r²SCAN predicts that the (100) facet of cubic ZnCu2O4 in Fd-3m (outermost layer a half-occupied layer of Zn, subsurface 2 O, from the bulk band edges) has an ionization energy of 6.11 eV.
HSE06 gives the (110) facet of orthorhombic Hf3O3N2 in Cmcm (outermost layer 2 N, subsurface O, from the bulk band edges) an ionization energy of 6.32 eV.
r²SCAN predicts that the (10-11) facet of 21R-SiC in R3m (outermost layer C, subsurface Si, C, Si and C, from the bulk band edges) has an ionization energy of 5.93 eV. Measurements on SiC (cubic, F-43m) find an ionisation energy of 7 eV (photoemission threshold).
r2SCAN+U predicts that the (001) surface of Ca3Co2O6 in C2/c (ending in Ca over O, from the bulk band edges) has an ionization energy of 4.31 eV.
HSE06 predicts that the (311) facet of spinel Rh2CoS4 (outermost layer Rh, subsurface 3 S, from the bulk band edges) has an ionization energy of 5.94 eV.
HSE06 predicts that the (100) facet of orthorhombic TaTlS3 in Pnma (outermost layer Tl (out of TlS), subsurface S, a half-occupied layer of S, Ta, TlS, S (out of TlS) and Ta, from the bulk band edges) has an ionization energy of 4.68 eV.
HSE06 gives the (10-11) facet of layered hexagonal MoMgN2 (outermost layer Mg, subsurface Mo, from the bulk band edges) an ionization energy of 3.33 eV.
r²SCAN gives the (110) facet of wurtz-stannite CdLi2SiS4 (outermost layer Cd, subsurface S, from the bulk band edges) an ionization energy of 6.18 eV.
HSE06 predicts that the (110) facet of Ga2Ca3Si3O12 garnet (outermost layer a half-occupied layer of Ga2O2, subsurface O, 2 O, CaSi, 2 O, CaSi, 2 O, CaSi, 2 O, O, Ga2O2 and O, from the bulk band edges) has an ionization energy of 8.07 eV.
HSE06 predicts that the (11-20) facet of hexagonal MnNa6O4 in P6_3mc (outermost layer Na (out of NaO), subsurface O (out of NaO) and Na, from the bulk band edges) has an ionization energy of 2.29 eV.
HSE06 predicts that the (110) facet of perovskite GaYO3 (outermost layer O, subsurface a half-occupied layer of O and Y, from the bulk band edges) has an ionization energy of 8.06 eV.
HSE06 gives the (101) facet of tetragonal Mg2BaSb2 in I4/mmm (outermost layer Sb, subsurface Mg, from the bulk band edges) an ionization energy of 4.80 eV.
r²SCAN predicts that the (101) facet of tetragonal Cu2Ag2O3 in I4_1/amd (outermost layer O, subsurface Ag3Cu, from the bulk band edges) has an ionization energy of 4.92 eV.
r²SCAN gives the (10-1) facet of monoclinic BiCaO3 in P2_1/c (outermost layer O, subsurface O and O, from the bulk band edges) an ionization energy of 4.99 eV.
r²SCAN gives the (111) facet of orthorhombic cordierite Al4Mg2Si5O18 (outermost layer a half-occupied layer of O, subsurface MgO, from the bulk band edges) an ionization energy of 8.02 eV.
HSE06 predicts that the (001) facet of monoclinic InLaBa2Se4 in P2/m (outermost layer a half-occupied layer of BaIn, subsurface 2 Se, from the bulk band edges) has an ionization energy of 2.68 eV.
r2SCAN+rVV10 predicts that the (001) facet of cotunnite (PbCl2) in Pnma (outermost layer Cl, subsurface Pb, from the bulk band edges) has an ionization energy of 6.99 eV.
HSE06 predicts that the (103) facet of stannite CdCu2GeS4 (outermost layer S, subsurface Ge, from the bulk band edges) has an ionization energy of 5.90 eV.
HSE06 gives the (110) facet of orthorhombic WSnO4 (outermost layer O, subsurface O, O, W and O, from the bulk band edges) an ionization energy of 6.28 eV.
HSE06 predicts that the (100) facet of orthorhombic V2TaRbO8 in Pnma (outermost layer O, subsurface 2 O, from the bulk band edges) has an ionization energy of 8.79 eV.
r2SCAN+U predicts that the (001) facet of orthorhombic perovskite VScO3 (outermost layer 2 O, subsurface O, from the bulk band edges) has an ionization energy of 4.55 eV.
HSE06 gives the (110) facet of tetragonal Ga2InAg3Se6 in I-4 (outermost layer 3 Se, subsurface Ag3In2Ga, from the bulk band edges) an ionization energy of 6.00 eV.
r²SCAN gives the (010) facet of triclinic BaMg2B2O6 in P-1 (outermost layer O, subsurface O and MgB, from the bulk band edges) an ionization energy of 6.04 eV.
r²SCAN predicts that the (10-2) facet of monoclinic GdSO5H in P2_1/c (outermost layer O, subsurface O and H, from the bulk band edges) has an ionization energy of 7.88 eV.
r2SCAN+rVV10 gives the (100) surface of Pd(SO4)2 in C2/m (ending in O over S, O and 2 O, from the bulk band edges) an ionization energy of 9.27 eV.
HSE06 gives the (100) surface of Rh2O3 in Pbcn (ending in O over Rh, from the bulk band edges) an ionization energy of 5.78 eV.
r2SCAN+rVV10 gives the (100) facet of tetragonal ordered MgTe0.75Se0.25 in P-4m2 (outermost layer Mg2Te2, subsurface Mg2TeSe, from the bulk band edges) an ionization energy of 6.28 eV.
HSE06 predicts that the (10-1) facet of monoclinic BaSeF in C2/m (outermost layer Ba, subsurface Se, from the bulk band edges) has an ionization energy of 4.60 eV.
r²SCAN gives the (100) surface of CaTiGeO5 in C2/c (ending in O over O and CaTiGeO, from the bulk band edges) an ionization energy of 7.35 eV.
r2SCAN+U gives the (010) facet of triclinic V2NiO6 in P-1 (outermost layer 3 O, subsurface V, from the bulk band edges) an ionization energy of 7.90 eV.
HSE06 gives the (010) facet of orthorhombic EuCsBr3 in Pnma (outermost layer a half-occupied layer of CsBr, subsurface Br, from the bulk band edges) an ionization energy of 4.54 eV.
r2SCAN+U predicts that the (001) facet of orthorhombic MoBaO3 in C222_1 (outermost layer Mo, subsurface BaO3, from the bulk band edges) has an ionization energy of 4.76 eV.